crystal & case & theory & remark & transition level above valence band of Si (0/-1) [eV] \\
\hline
SiO2 on Si(001) (model 2) & Si dangling bond (backed by three Si, a model of the Pb1 centre) near the interface, 1.1 Å into the Si from interface 2 & TASK & one site in one model; the same calculation in HSE06 failed its lab check & 0.95 \\